LAK ΔSCF on r²SCAN geometries run on W(001)/Hf0.5Zr0.5O2 (orthorhombic)/W(001) + 6.0 O/nm², Zr atom (bonded to 7 O at 2.04 to 2.33 Å; 3.1 Å into the orthorhombic Hf0.5Zr0.5O2 from the electrode's outer plane that the polarization points towards) in a stack (remark: atoms' shifts narrowly missed their lab check; one small model of the interface; the stack has a lower, rebuilt form; a final state screened by an electron from the metal, up to 1 eV under the poorly screened one; the oxide's binding energies are probably too high) finished: Fermi-referenced Zr 3d binding energy of the solid minus the vacuum-referenced value for ZrF4 gas = -9.19 eV
LAK ΔSCF on r²SCAN geometries run on TiN(001)/monoclinic ZrO2(010)/TiN(001) capacitor with excess oxygen (5.5 atoms/nm²), Zr atom (bonded to 8 O at 2.07 to 2.50 Å; 4.0 Å from the defect's centre; 3.1 Å into the monoclinic ZrO2(010) from the electrode's outer plane) at C on O's site (0.8 Å outside the electrode's outer plane) in a stack (remark: atoms' shifts narrowly missed their lab check; one small model of the interface; includes a wider rearrangement of the stack; atoms move off their sites; a final state screened by an electron from the metal, up to 1 eV under the poorly screened one; the oxide's binding energies are probably too high) finished: Fermi-referenced Zr 3d binding energy of the solid minus the vacuum-referenced value for ZrF4 gas = -8.71 eV
LAK ΔSCF on r²SCAN geometries run on orthorhombic Hf0.5Zr0.5O2 slab between the (111) surfaces of two TiN electrodes, Zr atom (bonded to 5 O at 2.10 to 2.29 Å; 2.5 Å into the orthorhombic Hf0.5Zr0.5O2 from the electrode's outer plane that the polarization points towards) in a stack (remark: atoms' shifts narrowly missed their lab check; one small model of the interface; the stack's own moments are left out; a final state screened by an electron from the metal, up to 1 eV under the poorly screened one; the oxide's binding energies are probably too high) finished: Fermi-referenced Zr 3d binding energy of the solid minus the vacuum-referenced value for ZrF4 gas = -10.77 eV
PBEsol ΔSCF on r²SCAN geometries run on metal-insulator-metal structure with Pt(111) electrodes and an amorphous ZrO2 dielectric, Zr atom (bonded to 6 O at 2.06 to 2.14 Å; 5.0 Å into the amorphous ZrO2 from the electrode's outer plane) in a stack (remark: atoms' shifts narrowly missed their lab check; one small model of the interface; the oxide's binding energies are probably too high) finished: Fermi-referenced Zr 3d binding energy of the solid minus the vacuum-referenced value for ZrF4 gas = -9.90 eV
PBEsol ΔSCF on HSE06 geometries run on m-ZrO2(001) on a-SiO2, mean line of the regular Zr atoms inside the monoclinic ZrO2 in a stack (remark: one small model of the interface) finished: difference of the Zr 3d binding energy from that of gaseous ZrF4 (the solid's counted from the valence band maximum of monoclinic ZrO2, and the gas's from the vacuum level) = -10.92 eV